HSE06 ΔSCF on r2SCAN+rVV10 geometries gives a surface N atom (bonded to 3 H and Si; donating an H bond to N, donating 2 H bonds to O; level with the adsorbate-free surface's top heavy atom) beside reacted trifluoroacetylacetone (enol) (split into C5H4F3O2 (with no bond to the surface) and H (on N)) on (0001) surface of β-Si3N4 with NH2 and NH coverages of 6.0 and 6.0 nm⁻² (coverage 0.67 per nm²) (remark: its lab check passed, but had no case like this; other products may be lower) an EB(N 1s) (adsorbate-free surface E_vac = 0, calibrated to one experimental line) of 404.07 eV and a N 1s relative binding energy (substrate line set to zero) of 3.63 eV.
PBEsol ΔSCF on r2SCAN+rVV10 geometries predicts that an N atom (in C8H25N4Sn; bonded to H, 2 C and Sn; donating an H bond to O) of reacted Sn(NMe2)4 (turned into C8H25N4Sn (with H from the slab, on Hf and N)) on aminated (001)-oriented monoclinic HfO2 with surface densities of 3.8 nm⁻² for bridging NH2 and 3.8 nm⁻² for bridging OH (coverage 0.95 per nm²) (remark: its lab check passed, but had no case like this; the surface is metastable, as it has a lower form; other products may be lower) has an EB(N 1s) (adsorbate-free surface E_vac = 0, calibrated to one experimental line) of 404.34 eV.